Calculated properties

Within DFT-HSE06, hexagonal NaCu<sub>5</sub>S<sub>3</sub> [P6<sub>3</sub>22] is found to have a calculated VBM–CBM gap of 0.00 eV. As measured, NaCu5S3 (P6322) has an optical gap of 0.49 eV (hydrothermally synthesised, diffuse reflectance).

Within DFT-HSE06, O3-NaCoO2 [R-3m] is found to have a calculated VBM–CBM gap of 4.11 eV.